Task: estimate the r2SCAN meta-GGA result for cubic rocksalt (B1) Al₀.₆₇Sc₀.₃₃N doped with titanium on 18.8% of the cation sites, charge-balanced by vacancies on 6.25% of the cation sites (zero external stress, random alloy modelled by one Al₂₀Sc₁₆Ti₉N₄₈ SQS) (remark: not checked against measurements).
Answer: lattice parameter a 4.263 Å